First-principles data

crystal, space group, case, functional, result
Sc7AlN8, C2/m, +1.5% uniaxial strain along [010], PBEsol, volume 10.9 Å³/atom
perovskite LaVO3, Pnma, -, r2SCAN+rVV10, total magnetic moment per atom 0.40 μ_B/atom